Simulation summary

GeLa2MoO8 (I-4), ε_biax = +1.6% in the (001) plane by r2SCAN => cell volume per atom 13.9 Å³/atom
AlF6Sr (Fm-3m) by SevenNet-l3i5 (machine-learned potential) => bulk modulus B 54 GPa
BiS3SeTl2Y (Pm) by HSE06 => computed lowest direct bandgap 1.822 eV
V3TaN (Pm-3m) by SevenNet-0 (machine-learned potential) => bulk modulus B 315 GPa